Calculated properties

heavily molybdenum-doped In₂O₃ (Ia-3) with 6.25% indium-site substitution (1.9×10²¹ cm⁻³), ordered array of neutral impurities, 6 nearest-neighbor O, pure host's r2SCAN lattice, local symmetry -3, spin-orbit coupling neglected
functional: LAK on r2SCAN geometries
remark: not checked against measurements; another form is close in energy, and other methods may prefer it; dopant states pin the Fermi level, so the carrier count is an estimate
mean energy of the minority-spin Mo d level in the conduction band (above the valence band edge): 5.53 eV
bottom of the minority-spin Mo d level in the conduction band (above the valence band edge): 5.14 eV
top of the minority-spin Mo d level in the conduction band (above the valence band edge): 6.07 eV
minority-spin Mo d-level occupancy in the CB: 0.0 %
share on Mo of the minority-spin Mo d level in the conduction band: 58 %

β-Ga₂O₃ (space group C2/m) doped with 9.5×10²⁰ cm⁻³ Mo substituting for 2.5% of the Ga, charge-neutral periodic doping, site bonded to 6 oxygen atoms, cell fixed to the undoped r2SCAN lattice, no spin-orbit interaction
functional: r2SCAN
remark: not checked against measurements
mean energy of the minority-spin Mo d level in the conduction band (above the valence band edge): 5.49 eV
bottom of the minority-spin Mo d level in the conduction band (above the valence band edge): 5.21 eV
top of the minority-spin Mo d level in the conduction band (above the valence band edge): 5.78 eV
minority-spin Mo d-level occupancy in the CB: 0.0 %
share on Mo of the minority-spin Mo d level in the conduction band: 66 %